Simulation summary

- cubic HfAuZn2 (space group #216): DFT (r2SCAN) unscreened Drude plasma energy 5.57 eV, first (lowest) plasmon energy 13.71 eV, interband threshold energy Eib 0.67 eV, plasmonic FOM (−Re ε/Im ε) at 633 nm 0.21, αs (opaque sample) 45 %, visible light transmittance of a 10 nm film 30 %
- orthorhombic NaCrAsO (space group #51): DFT (r2SCAN) magnetization M 0.51 μB/atom